crystal & system & theory & remark & result \\
\hline
EtSH adsorbed on bare β-Mo2N(001) & coverage 0.69 per nm², intact & r²SCAN+rVV10 & the surface is metastable, as it has a lower form; at best metastable, as a reacted form is lower in r2SCAN+rVV10 & shortest S_ads–Mo_surf bond distance 2.52 Å; largest change in S-C bond length on adsorption 0.021 Å; largest change in C-H bond length on adsorption 0.017 Å \\
MeSH adsorbed on Mo(110), with half a layer of O in threefold hollows (2×1) & coverage 0.89 per nm², intact & rev-vdW-DF2 & at best metastable, as a reacted form is lower in r2SCAN+rVV10 & shortest S_ads–Mo_surf bond distance 2.58 Å \\